Computed values

rhombohedral COSe (#160), under biaxial strain of +1.5% in the (10-10) plane / HSE06+D3 / computed E_g^dir 5.523 eV / energy relative to the unstrained structure 0.152 meV/atom / average in-plane stress (σ_xx + σ_yy)/2 (tensile > 0) 0.175 GPa
1T-HfS2 (P-3m1) / GW (G0W0 from PBEsol) / computed E_g^dir 2.756 eV